DFT results

scalar-relativistic r2SCAN predicts that the isolated neutral C–Ag diatomic system (lowest-energy spin-unrestricted solution found) has a ⟨S^2⟩ at 0.15 Å separation of 0.76, a ⟨S^2⟩ at 0.2 Å separation of 3.75, a ⟨S^2⟩ at 0.25 Å separation of 3.75, a ⟨S^2⟩ at 0.3 Å separation of 3.75, a ⟨S^2⟩ at 0.35 Å separation of 3.75 and a ⟨S^2⟩ at 0.4 Å separation of 3.76.
RPBE on rescaled rev-vdW-DF2 geometries gives C absorbed interstitially just under the Si-terminated Mo3Si(110) surface (C areal density 1.5 nm⁻², energetically preferred site between 2.15 and 4.3 Å deep) (remark: the same calculation in rev-vdW-DF2 missed its lab check on pure metals) a carbon absorption energy from CH4 gas with release of 2 H2 to the gas phase (positive = endothermic) of 4.18 eV and an energy relative to adsorbed C of 1.48 eV.